Calculated properties

Task: estimate the DFT-PBEsol result for half-Heusler TiNiGe [F-43m].
Answer: electron effective mass 0.88 m_0

Q: What does PET-OMat-S (machine-learned potential) give for SiC [P3m1] (-1.5% biaxial strain in the (0001) plane)?
A: The elastic strain energy is 8.478 meV per atom and the mean in-plane stress (negative in compression) is -8.702 GPa.

Q: What does PET-OMAD-S (machine-learned potential) give for Pd (palladium) [#225] (+3.38% shear, axes [110] and [001])?
A: The elastic strain energy is 3.381 meV per atom and the σ_shear is 2.204 GPa.

Task: estimate the BLYP result for AgIn [#156].
Answer: E_f 0.06 eV/atom